DFT results

Task: estimate the r2SCAN result for the (100) surface plane of BaFe2S4 [P4/nbm].
Answer: surface energy σ 0.27 J/m^2

Q: What does r²SCAN+rVV10 give for NbP2Se7 [Pbam]?
A: The heat of formation is -0.36 eV per atom.